{"compound": "MoSe2: monolayer MoSe2 with 3 O and 1 H added, and 1 Se removed, structure 31750a", "method": "PBEsol", "energy from the start [eV]": 0.09}
{"compound": "(001) face of silicon modified by adding 1 carbon, 1 oxygen and 2 hydrogen atoms and removing 1 of the host atoms (structure no. 448725)", "method": "PBEsol", "energy from the start [eV]": -4.00}
{"compound": "SiO2: α-quartz with 1 N and 3 O added, in charge state −1, structure 705eec", "method": "PBEsol", "energy from the start [eV]": -7.63}
{"compound": "GaN: the GaN(10−10) surface with 1 Mg and 1 O added, structure 585f33", "method": "PBEsol", "energy from the start [eV]": 0.16}
{"compound": "HfO2: polar orthorhombic HfO2 with 4 C and 1 N added, and 3 O removed, in charge state +1, structure 4e99d0", "method": "PBEsol", "energy from the start [eV]": 0.04}
{"compound": "SiC: 4H-SiC with 3 Si added and 2 C removed, structure ff9d24", "method": "PBEsol", "energy from the start [eV]": -2.02}
{"compound": "InP: InP with 2 N added, and 2 In and 1 P removed, structure d153d9", "method": "PBEsol", "energy from the start [eV]": -0.17}
{"compound": "GaAs: GaAs with 3 As removed, in charge state −1, structure 239fbc", "method": "PBEsol", "energy from the start [eV]": -0.17}
{"compound": "BN: monolayer hexagonal BN with 1 B, 1 F and 1 O added, and 2 N removed, structure 972642", "method": "PBEsol", "energy from the start [eV]": 0.65}
{"compound": "In2O3: In2O3 with 4 O added, in charge state −2, structure 5d70bd", "method": "PBEsol", "energy from the start [eV]": -0.16}
{"compound": "ZrO2: monoclinic ZrO2 with 3 C and 1 H added, and 2 O removed, in charge state +1, structure c08b47", "method": "PBEsol", "energy from the start [eV]": -0.76}
{"compound": "TiN: the TiN(001) surface with 2 Cl and 1 H added, and 1 Ti removed, structure 23adff", "method": "r²SCAN", "energy from the start [eV]": -2.09}
{"compound": "C: diamond with 3 C removed, in charge state −1, structure 9e9d5a", "method": "PBEsol", "energy from the start [eV]": -1.13}
{"compound": "Ru: the Ru(0001) surface with 4 Cl added, structure c6bb0e", "method": "r²SCAN", "energy from the start [eV]": -2.95}
{"compound": "MgO: MgO with 2 B and 1 H added, and 2 Mg removed, in charge state +1, structure 2fb7a2", "method": "PBEsol", "energy from the start [eV]": -2.35}
{"compound": "WSe2: monolayer WSe2 with 2 Nb added, and 1 Se and 2 W removed, structure 13115a", "method": "PBEsol", "energy from the start [eV]": -0.06}